First-principles data

h-BN in P63/mmc, Fe on B's site
functional: DD-RSH-CAM
nearest-neighbour distance dNN of Fe (neighbour: N), charge +1: 1.82 Å
Fe dopant offset from the lattice site at q = +1: 1.06 Å
nearest-neighbour distance dNN of Fe (neighbour: N), charge 0: 1.83 Å
Fe dopant offset from the lattice site at q = 0: 1.02 Å
nearest-neighbour distance dNN of Fe (neighbour: N), charge -1: 1.89 Å
Fe dopant offset from the lattice site at q = -1: 1.15 Å

wurtzite InN in P6₃mc, interstitial Fe (Feᵢ)
functional: HSE
remark: this charge state isn't settled
nearest-neighbour distance dNN of Fe (neighbour: N), charge +2: 1.96 Å

GaAl7N8 in Cm, interstitial Fe, an ordered alloy
functional: r²SCAN
nearest-neighbour distance dNN of Fe (neighbour: N), charge +3: 2.00 Å
nearest-neighbour distance dNN of Fe (neighbour: N), charge +2: 2.09 Å
nearest-neighbour distance dNN of Fe (neighbour: N), charge +1: 2.06 Å
nearest-neighbour distance dNN of Fe (neighbour: N), charge 0: 1.98 Å
nearest-neighbour distance dNN of Fe (neighbour: N), charge -1: 1.87 Å

scandium aluminum nitride ScAl₇N₈ in Cm, Fe incorporated on the Sc sublattice (FeSc), an ordered alloy
functional: DD-RSH-CAM
nearest-neighbour distance dNN of Fe (neighbour: N), charge -1: 2.03 Å
Fe dopant offset from the lattice site at q = -1: 0.04 Å

beta-Si₃N₄, Fe incorporated on the Si sublattice (FeSi)
functional: r²SCAN
remark: this charge state isn't settled
nearest-neighbour distance dNN of Fe (neighbour: N), charge +1: 1.74 Å
Fe dopant offset from the lattice site at q = +1: 0.04 Å

w-AlN, Fe incorporated on the Al sublattice (FeAl)
functional: r²SCAN
nearest-neighbour distance dNN of Fe (neighbour: N), charge +2: 1.84 Å
Fe dopant offset from the lattice site at q = +2: 0.03 Å
nearest-neighbour distance dNN of Fe (neighbour: N), charge +1: 1.87 Å
Fe dopant offset from the lattice site at q = +1: 0.01 Å
nearest-neighbour distance dNN of Fe (neighbour: N), charge 0: 1.96 Å
Fe dopant offset from the lattice site at q = 0: 0.00 Å